{"formula": "VNbCB", "sg": "R3m", "case": "on the lattice of VNbCN", "xc": "BLYP", "avg. Fermi velocity vF [10⁵ m/s]": 3.787}
{"formula": "full-Heusler Co2FeGe", "case": "at p = 2.5 GPa", "xc": "DFT (PBE)", "avg. Fermi velocity vF [10⁵ m/s]": 2.783, "highest spin magnetic moment among all atomic sites [Bohr magnetons]": 2.827}
{"formula": "ZnSiSb2", "sg": "P4/mmm", "xc": "vdW-DF", "remark": "doubtful", "avg. Fermi velocity vF [10⁵ m/s]": 8.502}
{"formula": "L12 Ag3Au", "sg": "Pm-3m, cubic", "xc": "revPBE+D3(BJ)", "remark": "doubtful", "avg. Fermi velocity vF [10⁵ m/s]": 10.81}
{"formula": "CoFe", "sg": "Pm-3m, cubic", "case": "uniaxial [111] strain of +1%", "xc": "DFT (PBEsol)", "remark": "doubtful", "avg. Fermi velocity vF [10⁵ m/s]": 3.328}
{"formula": "4H-Ag", "case": "+4.5% [0001]/[11-20] shear strain", "xc": "SCC-DFTB (tight binding)", "avg. Fermi velocity vF [10⁵ m/s]": 10.96, "strain energy [meV atom⁻¹]": 1.138, "shear stress [GPa]": 0.449}
{"formula": "Cd3Mg", "sg": "P-6m2, hexagonal", "xc": "RPBE", "remark": "doubtful", "avg. Fermi velocity vF [10⁵ m/s]": 10.58}
{"formula": "CoMn", "sg": "Pmmn, orthorhombic", "xc": "r2SCAN meta-GGA", "remark": "doubtful", "avg. Fermi velocity vF [10⁵ m/s]": 2.528}